Simulation summary

Q: What does HSE12+SOC give for the Te4W3(0001) surface [R-3] (7.8-Å-thick slab) (remark: doubtful: it includes the strain energy of another functional's geometry)?
A: The surface energy is 0.73 J/m2.

Task: estimate the r2SCAN+SOC result for the C6NbTi5(010) surface [C2/m] (13.8-Å-thick slab) (remark: doubtful: it includes the strain energy of another functional's geometry).
Answer: surface energy 3.77 J/m2

Task: estimate the HSE06 result for the C2GeSnTi4(11-20) surface [P-6m2] (6.2-Å-thick slab) (remark: doubtful: it includes the strain energy of another functional's geometry).
Answer: surface energy 2.37 J/m2

Task: estimate the PET-OMat-S (machine-learned potential) result for the HfMn4P2(100) surface [P42/mnm] (10.1-Å-thick slab).
Answer: surface energy 2.32 J/m2

Task: estimate the HSE06 result for the AsAuKRb(110) surface [Ama2] (12.1-Å-thick slab) (remark: doubtful: it includes the strain energy of another functional's geometry).
Answer: surface energy 0.53 J/m2

Task: estimate the HISS result for the CdMg2O3(010) surface [Cc] (5.0-Å-thick slab) (remark: doubtful: it includes the strain energy of another functional's geometry).
Answer: surface energy 1.22 J/m2

Q: What does r²SCAN give for the (100) surface of MgPb2SSe2 [Imm2] (10.2 Å film)?
A: The surface energy is 0.61 J/m2.

Task: estimate the MEAM (force field) result for the CoPt3(110) surface [P4/mmm] (7.7-Å-thick slab).
Answer: surface energy 2.28 J/m2

Task: estimate the r²SCAN result for the CuIrS2(11-20) surface [R-3m] (14.3-Å-thick slab).
Answer: surface energy 1.06 J/m2

Task: estimate the LDA result for the Al3V4(100) surface [I4/mmm] (7.8-Å-thick slab) (remark: doubtful: it includes the strain energy of another functional's geometry).
Answer: surface energy 2.60 J/m2

Q: What does BEEF-vdW give for the In2S(10-10) surface [P31m] (5.7-Å-thick slab) (remark: doubtful: it includes the strain energy of another functional's geometry)?
A: The surface energy is 0.20 J/m2.

Task: estimate the PBEsol result for the (010) surface of SrLaCuTe3 [P21/m] (8.7 Å film).
Answer: surface energy 0.56 J/m2

Q: What does MACE-MPA-0 (machine-learned potential) give for the (10-10) surface of YNi2In [P63/mmc] (11.3 Å film)?
A: The surface energy is 1.45 J/m2.

Task: estimate the SevenNet-0 (machine-learned potential) result for the CoP2U(100) surface [P4/nmm] (7.3-Å-thick slab).
Answer: surface energy 1.28 J/m2

Task: estimate the PBEsol result for the (11-20) surface of SrRh2O6 [P-31m] (10.4 Å film) (remark: doubtful).
Answer: surface energy 1.06 J/m2

Task: estimate the PET-OMat-S (machine-learned potential) result for the Al2Ni2Y(100) surface [I4/mmm] (3.9-Å-thick slab).
Answer: surface energy 1.49 J/m2